First-principles data

AlBr3(ads) → AlBr2(ads) + Br(ads) on the Mo(110) surface by rev-vdW-DF2 (remark: this method missed its lab check; the barrier may be too low, as DFT didn't follow the whole path; no saddle, as the path falls straight to the products; a reactant or product has no intact minimum) -> energy of the proposed path's top relative to the gas-phase reactant -2.86 eV